{"compound": "AuSe2Cl", "space_group": "Cmcm, #63", "system": "temperature: 300, doping: 20", "method": "a constant relaxation time in r²SCAN with spin-orbit coupling", "Seebeck coefficient with 10²⁰ electrons per cm³ at 300 K from the bands alone [μV/K]": 0, "Seebeck coefficient with 10²⁰ holes per cm³ at 300 K from the bands alone [μV/K]": 8}
{"compound": "Cu3Na3P2", "space_group": "R-3m, #166", "system": "temperature: 300, doping: 20", "method": "a constant relaxation time in r²SCAN", "Seebeck coefficient with 10²⁰ electrons per cm³ at 300 K from the bands alone [μV/K]": -134, "Seebeck coefficient with 10²⁰ holes per cm³ at 300 K from the bands alone [μV/K]": 153}
{"compound": "Sr2ZnN2", "space_group": "I4/mmm", "system": "temperature: 300, doping: 20", "method": "a constant relaxation time in r²SCAN with spin-orbit coupling", "Seebeck coefficient with 10²⁰ electrons per cm³ at 300 K from the bands alone [μV/K]": -149, "Seebeck coefficient with 10²⁰ holes per cm³ at 300 K from the bands alone [μV/K]": 224}
{"compound": "Li2HgSnTe4", "space_group": "I-4", "system": "temperature: 300, doping: 20", "method": "a constant relaxation time in r²SCAN with spin-orbit coupling", "Seebeck coefficient with 10²⁰ electrons per cm³ at 300 K from the bands alone [μV/K]": -133, "Seebeck coefficient with 10²⁰ holes per cm³ at 300 K from the bands alone [μV/K]": 126}